First-principles data

| Compound | Symmetry | Case | Method | Result |
|---|---|---|---|---|
| TaNbMoRh | F-43m | - | WC | DOS within ~0.2 eV of E_F 0.981 states/eV per atom; avg. Fermi velocity v_F 3.486 10⁵ m/s |
| Hg2Zn4S5Se | R3m | +2% biaxial strain in the (0001) plane | CAM-B3LYP | computed bandgap energy 4.08 eV |
| Mg4Te5O3 | #146 | - | DFT-PBEsol | VRH shear modulus G 16.80 GPa; aggregate Young's modulus Y (VRH) 45.99 GPa; frequency of the highest optical mode at Γ in the computed cell 417.5 cm⁻¹; Poisson's ratio (Hill) 0.368; aggregate compressional wave velocity V_P 3.836 km/s; transverse acoustic velocity v_T in polycrystalline form 1.751 km/s |
| In2Sr2O2Te3 | #12 | - | DFT-HSE06 | formation energy per atom -1.46 eV atom⁻¹ |